First-principles data

Hf diffusion along the Σ5 (310)[001] symmetric tilt grain boundary in fcc Rh
functional: PBEsol
remark: the same calculation in r2SCAN missed its lab check; may depend on the cell's width
diffusion activation energy along [13̄0], including any defect formation: 2.67 eV
change in diffusion activation energy from bulk to boundary (direction of lowest activation energy): -1.39 eV
minimum Qgb plus segregation energy, relative to lattice diffusion: -2.22 eV

Hf diffusion along the (10-12)[1-210] symmetric tilt grain boundary in hcp Ru
functional: PBEsol
remark: the same calculation in r2SCAN missed its lab check
diffusion activation energy along [12̄10], including any defect formation: 3.93 eV
diffusion activation energy along [101̄1̄], including any defect formation: 5.01 eV
change in diffusion activation energy from bulk to boundary (direction of lowest activation energy): -1.18 eV
minimum Qgb plus segregation energy, relative to lattice diffusion: -2.11 eV

P lattice diffusion in face-centred cubic Ir
functional: PBEsol
remark: the same calculation in r2SCAN missed its lab check
Arrhenius activation energy for diffusion, including any point-defect formation term: 2.59 eV

C diffusion along the Σ5(310)[001] STGB in fcc Cu
functional: RPBE
remark: the same calculation in r2SCAN missed its lab check
diffusion activation energy along [001], including any defect formation: 0.63 eV
diffusion activation energy along [13̄0], including any defect formation: 0.97 eV
change in diffusion activation energy from bulk to boundary (direction of lowest activation energy): -0.42 eV
minimum Qgb plus segregation energy, relative to lattice diffusion: -1.15 eV

N diffusion along the coincidence interface of Cu(111) with Ti(0001), matched at 4:3 surface cells, rotated by 30°, Ti strained by -0.6% and -0.6%
functional: RPBE
remark: the same calculation in r2SCAN missed its lab check; an idealized interface; metastable, as the host can rebuild around the defect; the defect probably lies lower away from the interface
diffusion activation energy along [1̄01], including any defect formation: 0.29 eV
diffusion activation energy along [12̄1], including any defect formation: 0.29 eV
change in diffusion activation energy from bulk to boundary (direction of lowest activation energy): -0.57 eV
minimum Qgb plus segregation energy, relative to lattice diffusion: -4.36 eV

H diffusion along the coincidence interface of Mo(110) with two sheets of graphene, matched at 16:22 surface cells, rotated by 6.2°, graphene strained by -0.1% and -2.6%
functional: r2SCAN+rVV10
remark: the same calculation in r2SCAN missed its lab check; an idealized interface
diffusion activation energy along [1̄11], including any defect formation: 0.85 eV
diffusion activation energy along [11̄2], including any defect formation: 0.85 eV
change in diffusion activation energy from bulk to boundary (direction of lowest activation energy): 0.67 eV
minimum Qgb plus segregation energy, relative to lattice diffusion: -0.36 eV

Ar diffusing along the Rh(111)/TiN(111) CSL interface (Ti termination), matched at 16:13 surface cells, rotated by 13.9°, TiN strained by -0.4% and -0.4%
functional: PBEsol
remark: the same calculation in r2SCAN missed its lab check; an idealized interface
diffusion activation energy along [1̄01], including any defect formation: 2.89 eV
diffusion activation energy along [12̄1], including any defect formation: 2.89 eV
change in diffusion activation energy from bulk to boundary (direction of lowest activation energy): -0.22 eV
minimum Qgb plus segregation energy, relative to lattice diffusion: -0.97 eV

B diffusing along the Ir(111)/TiN(111) CSL interface (N termination), matched at 16:13 surface cells, rotated by 13.9°, TiN strained by 0.8% and 0.8%
functional: RPBE
remark: the same calculation in r2SCAN missed its lab check; an idealized interface
diffusion activation energy along [1̄01], including any defect formation: 1.52 eV
diffusion activation energy along [12̄1], including any defect formation: 1.52 eV
change in diffusion activation energy from bulk to boundary (direction of lowest activation energy): -0.74 eV
minimum Qgb plus segregation energy, relative to lattice diffusion: -2.21 eV

N diffusion along the coincidence-site-lattice interface between Ru(0001) and Ti-terminated TiN(111), matched at 16:13 surface cells, rotated by 13.9°, TiN strained by 0.3% and 0.3%
functional: r²SCAN
remark: this method missed its lab check; an idealized interface
diffusion activation energy along [21̄1̄0], including any defect formation: 2.56 eV
diffusion activation energy along [011̄0], including any defect formation: 2.56 eV
change in diffusion activation energy from bulk to boundary (direction of lowest activation energy): 1.56 eV
minimum Qgb plus segregation energy, relative to lattice diffusion: -1.47 eV

grain boundary diffusion of Mg in bcc Mo along the Σ3(112)[11̄0] symmetric tilt boundary
functional: RPBE
remark: the same calculation in r2SCAN missed its lab check
diffusion activation energy along [11̄0], including any defect formation: 3.57 eV
diffusion activation energy along [111̄], including any defect formation: 3.40 eV
change in diffusion activation energy from bulk to boundary (direction of lowest activation energy): -0.46 eV
minimum Qgb plus segregation energy, relative to lattice diffusion: -0.47 eV

grain boundary diffusion of C in bcc Ta along the Σ3(111)[11̄0] symmetric tilt boundary
functional: RPBE
remark: the same calculation in r2SCAN missed its lab check
diffusion activation energy along [11̄0], including any defect formation: 2.19 eV
diffusion activation energy along [112̄], including any defect formation: 2.19 eV
change in diffusion activation energy from bulk to boundary (direction of lowest activation energy): 0.68 eV
minimum Qgb plus segregation energy, relative to lattice diffusion: -0.08 eV

Sn diffusing along the Cu(111)/TiN(111) CSL interface (N termination), matched at 4:3 surface cells, rotated by 30°, TiN strained by -2.4% and -2.4%
functional: r²SCAN
remark: this method missed its lab check; an idealized interface
diffusion activation energy along [1̄01], including any defect formation: 1.14 eV
diffusion activation energy along [12̄1], including any defect formation: 1.14 eV
change in diffusion activation energy from bulk to boundary (direction of lowest activation energy): -0.54 eV
minimum Qgb plus segregation energy, relative to lattice diffusion: -0.58 eV